Tc2MoB (Cmcm, no. 63) / r2SCAN / density ρ 10.18 g cm⁻³ / energy relative to competing phases -35 meV/atom / E_coh 6.41 eV atom⁻¹ / DOS at E_F 0.51 per eV per atom
W7YS16 (R3m, no. 160) / HSE06+D3 / density ρ 7.49 g cm⁻³ / energy relative to competing phases 209 meV/atom
PtBa (P6_3/mmc, no. 194) / r2SCAN / density ρ 9.05 g cm⁻³ / energy relative to competing phases -43 meV/atom / E_coh 4.75 eV atom⁻¹ / DOS at E_F 0.25 per eV per atom
Hg3Se2S (Cc, no. 9) / HSE06 / density ρ 7.76 g cm⁻³ / energy relative to competing phases 3 meV/atom
Os2YSi2 (I4/mmm, no. 139) / r2SCAN / density ρ 10.46 g cm⁻³ / energy relative to competing phases -99 meV/atom / E_coh 6.72 eV atom⁻¹ / DOS at E_F 0.52 per eV per atom
t-ZrO2 / r2SCAN / density ρ 6.04 g cm⁻³ / energy relative to competing phases 27 meV/atom / E_coh 7.49 eV atom⁻¹; vs experiment: density 6.1 g/cm³ (tetragonal, high-temperature form); ZrO2 (phase not stated): cohesive energy 7.573 eV per atom (heats of formation)
AgK (R-3m, no. 166) / r2SCAN+rVV10 / density ρ 3.00 g cm⁻³ / energy relative to competing phases 102 meV/atom / E_coh 1.94 eV atom⁻¹ / DOS at E_F 0.34 per eV per atom
Cr2CeB6 (Immm, no. 71) / r2SCAN / density ρ 6.19 g cm⁻³ / energy relative to competing phases -25 meV/atom / E_coh 5.93 eV atom⁻¹ / DOS at E_F 0.32 per eV per atom
Ni2ZrCaAs2 (P6_3/mmc, no. 194) / r2SCAN / density ρ 6.29 g cm⁻³ / energy relative to competing phases -16 meV/atom / E_coh 4.77 eV atom⁻¹ / DOS at E_F 0.36 per eV per atom
W2ThSi2C (P4/mmm, no. 123) / r2SCAN / density ρ 11.55 g cm⁻³ / energy relative to competing phases -24 meV/atom / E_coh 6.91 eV atom⁻¹ / DOS at E_F 0.40 per eV per atom
ZnIn2SiN4 (I-42m) / r2SCAN / density ρ 6.18 g cm⁻³ / energy relative to competing phases 66 meV/atom / E_coh 4.23 eV atom⁻¹
Td-WTe2 / r2SCAN+rVV10 / density ρ 9.23 g cm⁻³ / energy relative to competing phases -72 meV/atom / E_coh 4.58 eV atom⁻¹ / DOS at E_F 0.13 per eV per atom; vs experiment: density 9.43 g/cm³ (orthorhombic, 298 K)
vacancy-ordered double perovskite ZrCs2Cl6 / r2SCAN+rVV10 / density ρ 3.44 g cm⁻³ / energy relative to competing phases -161 meV/atom / E_coh 4.09 eV atom⁻¹; vs experiment: density 3.33 g/cm³ (cubic)
V12NiSr3O32 (Cm, no. 8) / r2SCAN+U / density ρ 3.71 g cm⁻³ / energy relative to competing phases 31 meV/atom
MgAu2Ga (P63/mmc) / r2SCAN / density ρ 11.20 g cm⁻³ / energy relative to competing phases -21 meV/atom / E_coh 3.29 eV atom⁻¹ / DOS at E_F 0.21 per eV per atom
perovskite RhCaO3 / r2SCAN / density ρ 5.63 g cm⁻³ / energy relative to competing phases 25 meV/atom / E_coh 5.10 eV atom⁻¹ / DOS at E_F 0.35 per eV per atom
Ag16BeAl8B7S31F (P1), no spin / B3LYP / density ρ 4.02 g cm⁻³
TiDySi (P4/nmm, no. 129), nonmagnetic calculation / r2SCAN / density ρ 6.46 g cm⁻³ / DOS at E_F 0.985 per eV per atom
PdSe2 (Pa-3, no. 205) / r2SCAN / density ρ 7.24 g cm⁻³ / energy relative to competing phases 43 meV/atom / E_coh 3.33 eV atom⁻¹ / DOS at E_F 0.60 per eV per atom; vs experiment: PdSe2 (distorted pyrite-type orthorhombic, Pbca): density 6.77 g/cm³
Co12Zr2P7 (P-6, no. 174) / r2SCAN / density ρ 7.67 g cm⁻³ / energy relative to competing phases -7 meV/atom / E_coh 5.08 eV atom⁻¹ / DOS at E_F 0.33 per eV per atom
CuHg2InSe4 (Cm) / r2SCAN+rVV10 / density ρ 7.02 g cm⁻³ / energy relative to competing phases 32 meV/atom / E_coh 2.73 eV atom⁻¹ / DOS at E_F 0.01 per eV per atom
ZnCu2BaSe3 (P4_2/mmc, no. 131) / r2SCAN+rVV10 / density ρ 5.87 g cm⁻³ / energy relative to competing phases 156 meV/atom / E_coh 3.74 eV atom⁻¹
Al2GaMn (I4/mmm, no. 139) / r2SCAN / density ρ 5.07 g cm⁻³ / energy relative to competing phases 23 meV/atom / E_coh 3.50 eV atom⁻¹ / DOS at E_F 0.33 per eV per atom
Al2SiTe (I-42d, no. 122) / r2SCAN / density ρ 3.29 g cm⁻³ / energy relative to competing phases 37 meV/atom / E_coh 3.73 eV atom⁻¹